| Formula | Symmetry | Case | Functional | Result |
|---|---|---|---|---|
| B₂NiO₆V | P-1 | at a temperature of 300 K | r2SCAN+U | single-grain lattice thermal conductivity κl (a axis, 100 nm grain) 11 W/mK; b-axis κph within one 100 nm crystallite 11 W/mK; lattice contribution to the thermal conductivity along c within one grain of size 100 nm 8.4 W/mK |
| SmMgGa | P-62m | holes | HSE06 hybrid DFT | thermopower at 900 K for a doping level of 1e+18 cm⁻³ -30 μV/K; thermopower at 900 K for a doping level of 1e+19 cm⁻³ -30 μV/K; thermopower at 900 K for a doping level of 1e+20 cm⁻³ -23 μV/K; thermopower at 900 K for a doping level of 1e+21 cm⁻³ 42 μV/K |